{"compound": "SrAg5In", "space_group": "I-4m2", "method": "r2SCAN", "formation energy per atom [eV atom⁻¹]": -0.20}
{"compound": "MgHfPtPd", "space_group": "F-43m, cubic", "method": "r2SCAN+D3(BJ)-ATM", "formation energy per atom [eV atom⁻¹]": -0.92}
{"compound": "CdLa2VO6", "space_group": "R-3, rhombohedral", "method": "HSE06", "formation energy per atom [eV atom⁻¹]": -2.79}
{"compound": "Zr2GeC", "space_group": "R-3m, rhombohedral", "method": "HSE06", "remark": "doubtful: it includes the strain energy of another functional's geometry", "formation energy per atom [eV atom⁻¹]": -0.88}